First-principles data

rev-vdW-DF2 run on *HfH(NH2)F → *Hf(NH2)F + *H on the Hf/N-terminated HfN(100) facet (remark: this method missed its lab check) finished: activation energy from the adsorbed reactant = 0.68 eV
HSE06 hybrid DFT run on interstitial-type H defect near the boundary of non-crystalline HfO2 on non-crystalline Al2O3, 1.0 Å inside a-Al2O3 from interface 1, coordinated by 1 O (q = +1) or by 1 Al and 1 Hf (q = -1) (remark: one site in one model; a metastable level; the H stays a proton, with its electrons on the stack's own atoms; this method missed its lab check; includes rebonding) finished: vertical charge transition level above the VBM of amorphous HfO2 (charge 0 → +1) = 3.27 eV, E_rel (q: 0 → +1, after the vertical transition) = 1.71 eV, configuration coordinate displacement ΔQ for the +1/0 transition = 11.0 amu^½ Å
r2SCAN meta-GGA run on amorphous ternary oxide containing gallium and zinc in a mole ratio of 5 to 1, Ga atom (bonded to 4 O; 3.59 Å from the defect) at interstitial H (charge -1; as H on metal; nearest metals Ga at 1.6 Å, Ga at 2.3 Å, Ga at 2.6 Å, Ga at 3.0 Å and Ga at 3.2 Å) (remark: such values missed their lab check; a learned potential made the glass; usually not the lowest form at this charge) finished: ⁷¹Ga QCC (C_Q) = -33.7 MHz, EFG asymmetry parameter η = 0.19
HSE06 hybrid DFT run on anatase titania, Ni_Ti center, charge +1, spin 1/2, about Cs symmetry, nucleus: O with 3 Ti at 1.92 to 2.00 Å, 2.74 Å from the atom with the most spin, mean of 2 alike (remark: a lower, rearranged state exists) finished: ¹⁷O principal hyperfine coupling constant (smallest in magnitude) = -1.84 MHz, ¹⁷O A-tensor eigenvalue of intermediate magnitude = -1.98 MHz, largest-magnitude principal value of the ¹⁷O hyperfine tensor = -18.0 MHz, core-polarization contribution to the ¹⁷O isotropic hyperfine coupling constant = 4.35 MHz
r2SCAN meta-GGA run on OsAl (space group Pm-3m), Mn_Os center finished: partial charge on manganese from Bader analysis = 0.15 e, Mn magnetic moment = 3.27 μB, relaxation volume = 1.0 Å³, minimum Mn-Al distance = 2.65 angstrom, minimum Mn-Os distance = 2.95 angstrom
ωB97X-D3(BJ) run on pre-reaction complex for the gas-phase abstraction reaction WOF4 + SiH3 → WOF3 + SiH3F, 2S+1 = 2 finished: entropy minus the summed entropies of the isolated reactants, all at 1 bar and 298 K = -127.6 J/(mol K), length of the additional W-Si bond between the two reactants = 3.13 angstrom, Mayer bond order (MBO) of the additional W–Si bond linking the reactants = 0.21, Hirshfeld partial charge summed over the first reactant's atoms = -0.14 e, integrated spin density on the atoms of reactant 1 = 0.27
HSE06 ΔSCF run on Si3N4 on the polar faces of GaN, Si atom (bonded to 1 O at 1.64 Å and 3 N at 1.75 to 1.80 Å; bonded to the added O; 1.0 Å into the amorphous Si3N4 from the interface at the N face (000-1) of GaN) at a Si dangling bond (backed by three N) with added OH (charge 0; 1.4 Å into the amorphous Si3N4 from the interface at the N face (000-1) of GaN) in a stack (remark: atoms' shifts narrowly missed their lab check; one small model of the interface; the frozen core made Si's shifts 12% too large in test molecules) finished: E_B − ⟨E_B⟩ for Si 2p (average taken inside the amorphous Si3N4 without the defect) = 0.26 eV
ωB97M-V/SMD//B3LYP-D4 with no outer waters run on aqueous conversion of [RuO(SO4)(H2O)4] (octahedral, triplet, ligand bound by 1 sulfuryl O) to [RuO(SO4)(H2O)3] (octahedral, triplet, ligand bound by 2 sulfuryl O), balanced by liquid water; ligand, in any protonation state: sulfate (remark: not checked against measurements) finished: standard free energy change ΔG° at 25 °C = 9.6 kJ/mol
ωB97M-V/C-PCM//B3LYP-D4 run on HF attack on a Si(GeH3)(SiH3)(OH)-GeH3 cluster representing SiGe with Si–Ge bond rupture in aqueous medium, associative alternative to the lowest reaction path identified, at 1 M etchant with 3 more explicit waters (remark: this method missed its lab check; rough, as a constrained structure stands in for a saddle; ωB97M-V's barriers for Ge and SiGe are far above those from measured etch rates) finished: free energy of activation ΔG_act (25 °C, max. rise from reactants or any prior minimum) = 78.1 kJ/mol
harmonic transition-state theory on r2SCAN+rVV10//rev-vdW-DF2 run on the reaction OOH* → OH* + O* on Pt(111) (remark: the same calculation in rev-vdW-DF2 missed its lab check on barriers; no saddle was found on the path) finished: log10(k_1/s⁻¹), forward step, T = 200 °C = 13.0, log10(k_1/s⁻¹), forward step, T = 300 °C = 13.1, log10(k_1/s⁻¹), forward step, T = 400 °C = 13.1, log10 of the reverse reaction rate per site in s⁻¹ at unit coverages and 300 °C = -4.8
r2SCAN meta-GGA run on amorphous Ga-Zn oxide (Ga:Zn = 1:1), Ga atom (bonded to 4 O at 1.79 to 1.92 Å), defect-free, quenched sample 6 (remark: such values missed their lab check; a learned potential made the glass) finished: ⁷¹Ga QCC (C_Q) = -24.8 MHz, EFG asymmetry parameter η = 0.33
HSE06+D3(BJ) run on S_O near the amorphous HfO2/MoS2 monolayer heterointerface, layer: amorphous HfO2, distance from interface 2: 5.5 Å, bonded atoms: 3 Hf (remark: one site in one model; a metastable level; not converged with the cell's size; its depth differs with its charge; this method missed its lab check) finished: defect level (+4/+3) above the valence band edge of monolayer MoS2 = 1.93 eV, ε(+4/+3) below the CBM of monolayer MoS2 = 0.19 eV, E(+4/+3) − E_V, with E_V of amorphous HfO2 = 2.80 eV, E_C − E_t (+4/+3, a-HfO2) = 2.75 eV, defect level (+3/+2) above the valence band edge of monolayer MoS2 = 0.74 eV, ε(+3/+2) below the CBM of monolayer MoS2 = 1.38 eV
r2SCAN+rVV10 run on AlInSeTe2 monolayer of the α-In2Se3 structure type, stacked Te-Al-Se-In-Te upward from the bottom, relative to the polar form with its fourfold metal at the bottom, polarity-reversed form, own relaxed lattice (remark: not checked against measurements) finished: relative energy with respect to the polar structure = 277.17 meV per 5-atom cell
RPBE//r2SCAN+rVV10 run on In2O3 (bixbyite), (111) surface, no adsorbates, ligand transfer O* + POCl3 → O-POCl2* + Cl*, which hands Cl to a top In atom (originally bonded to 5 O), periodic surface cell, 1.78 nm² in area (remark: not checked against measurements) finished: ΔE_ads before reaction (negative if bound) = 0.51 eV
PBE0-D3(BJ)//ωB97X-D3(BJ) run on gaseous MoO, name: molybdenum monoxide (remark: a ground state's spin is unsure) finished: electron affinity E(optimized neutral) − E(optimized anion) = 0.92 eV
ωB97X-D3(BJ) run on the gas-phase oxidative addition Rh(CH2CHCH2)(CO)2 + HBr → RhH(CH2CHCH2)Br(CO)2 (remark: the path may end in a higher isomer of the product) finished: change in entropy from reactants to products at 298 K and 1 bar = -156.0 J/(mol K), zero-point energy correction to the reaction enthalpy = 13.0 kJ/mol
r2SCAN meta-GGA run on amorphous multicomponent oxide with In, Ga and Zn cations in a mole ratio of 1:3:2, O atom (bonded to 1 In, 1 Ga and 2 Zn; 3.72 Å from the defect) at interstitial H (charge -1; as a hydroxyl; nearest metals Zn at 2.6 Å, Zn at 2.7 Å, Ga at 2.7 Å, In at 2.8 Å and Ga at 2.9 Å) (remark: not checked against measurements; a learned potential made the glass; metals trap two of the electrons, and in HSE06 such forms are almost never as stable as charge +1; without the cell's charged background, about 0.2 eV higher per unit of positive charge; with the core hole its sign may differ) finished: O 1s XPS binding energy shift (initial-state approximation) referenced to the mean of all O sites in the defect-free film = 0.16 eV, initial-state O 1s core-level binding energy shift relative to the same atom in the defect-free structure = 0.03 eV
r2SCAN+rVV10 run on a single Al adatom at an A step (with a square microfacet), with Bi in every second site of its edge, of Al(111) (remark: this method missed its lab check on metal adatoms; the added element's arrangement is assumed; one such structure, met by chance) finished: adsorption energy relative to the gas-phase atom after incorporation into or restructuring of the surface = -4.121 eV
r2SCAN meta-GGA run on amorphous multicomponent oxide with In, Ga and Zn cations in a mole ratio of 2:3:1, O atom (bonded to 3 Ga and 1 Zn; 3.26 Å from the defect) at an O vacancy (charge +2; the missing O was bonded to 1 In, 1 Ga and 1 Zn; nearest metals Zn at 1.7 Å, Ga at 1.9 Å, In at 2.3 Å, Ga at 3.5 Å and Ga at 3.8 Å) (remark: not checked against measurements; a learned potential made the glass; without the cell's charged background, about 0.2 eV higher per unit of positive charge; with the core hole its sign may differ) finished: O 1s XPS binding energy shift (initial-state approximation) referenced to the mean of all O sites in the defect-free film = 0.43 eV, initial-state O 1s core-level binding energy shift relative to the same atom in the defect-free structure = -0.26 eV
optB88-vdW//rev-vdW-DF2 run on CoCl2/Si-terminated CoSi2(111) with an Cl precoverage of 9.0 nm⁻², slab area 1.12 × 10⁻¹⁴ cm² per cell (remark: the same calculation in rev-vdW-DF2 missed its lab check on clean surfaces; the surface itself rearranges; the layer rearranges into a higher form than its reference, and a lower one may exist; an adsorbed state may be short-lived; may include a further rebuilding of the surface) finished: adsorption energy ΔE_ads (exothermic negative) = -1.07 eV, adsorption energy relative to that on the clean surface (positive = destabilized) = 2.30 eV
DD-r2SCAN run on monoclinic hafnia (space group P21/c), C_O-La_Hf complex, on O bonded to 3 Hf at 2.08 Å on average, magnetization 1 μB per cell at charge +2 and 2 μB per cell at charge +1, not the lowest-energy form at charge +2 (remark: it has rearranged away from the named sites; one charge is never the lowest (negative U); such barriers missed their lab check, and real ones can be far lower) finished: Marcus barrier for electron capture in charge state +2 = 0.99 eV
transition-state theory on r2SCAN+rVV10 with PBEsol's prefactor run on lone N ad-atom on W(211) (remark: this method missed its lab check on barriers; the program warned about an electronic state; the slab's magnetism may be an artefact) finished: rate constant k_hop(25 °C) per path, second easiest direction = 4.8e-08 s⁻¹, rate constant k_hop(100 °C) per path, second easiest direction = 0.00057 s⁻¹, rate constant k_hop(250 °C) per path, second easiest direction = 26 s⁻¹, rate constant k_hop(400 °C) per path, second easiest direction = 9700 s⁻¹
r2SCAN + harmonic transition-state theory run on SiO2 on pseudomorphic Si0.5Ge0.5(001) with the in-plane lattice constant of Si, Si dangling bond (backed by two Si and one Ge, a model of the Pb1 centre) near the interface, 1.0 Å into the Si0.5Ge0.5 from interface 1, total charge -1, reaction: Si-H → bare Si + H in a nearby bond (remark: one path at one site in one model; the bonds that change differ from those named; only H's modes are counted; no tunnelling; the same calculation in HSE06 missed its lab check) finished: k_r,H/k_r,D at 125 °C = 2.5, k_r,H/k_r,D at 400 °C = 1.8
r2SCAN meta-GGA run on dangling bond of N3≡Ga• type near the SiO2 interface with both polar faces of Al0.25Ga0.75N, 0.6 Å into the Al0.25Ga0.75N from interface 1, the metal face, (0001), of Al0.25Ga0.75N against SiO2, total charge 0, reaction: among the atoms of Ga-Cl + H2O, a step that breaks Al-Cl and forms Al-O (remark: one path at one site in one model; may include a change elsewhere in the stack; the reactants have a lower arrangement; not checked against measurements) finished: energy of the initial state with respect to a lone neutral passivated site and a free H2O molecule = -0.05 eV